First-principles data

crystal & symmetry & case & functional & remark & near-Fermi-level density of states (DOS, window half-width ≈ 0.4 eV) [states/eV per atom] \\
\hline
ordered MoP$_{0.5}$As$_{1.5}$ & #8 & - & DFT (r2SCAN) & - & 0.304 \\
Au9Cd3Sn2Pb & R3 & - & DFT-PBEsol & - & 0.301 \\
Sn$_{3}$Ge$_{8}$C & #6 & neutral missing tin atom (V$_\text{Sn}$) (next to 2 Ge and 2 Sn), 24-atom host supercell & vdW-DF-C09 & - & 0.243 \\
NbW$_{3}$S$_{5}$Se$_{3}$ & #8 & neutral selenium-on-sulfur antisite (Se$_\text{S}$) (site 2 of 5), 24-atom host supercell & GFN1-xTB (tight binding) & - & 0.297 \\
YInN2 & P4/mmm & - & DFT-PBEsol & - & 0.043 \\
YIn$_{3}$N$_{4}$ & #221 & oxygen dopant on a nitrogen site (O$_\text{N}$) (next to 4 In and 2 Y), 1 in every 16 substituted & DFT-PBE & doubtful: the average over energy may be far from the value at the Fermi level itself, and can even change the other way & 0.050 \\
Ba$_{2}$Cu$_{2}$PSb & #187 & germanium dopant on an antimony site (Ge$_\text{Sb}$), 1 in every 4 substituted & DFT-PBEsol & - & 0.269 \\
WP & #187 & sulfur dopant on a phosphorus site (S$_\text{P}$), doped with 5.56% sulfur & DFT-PBEsol & - & 0.372 \\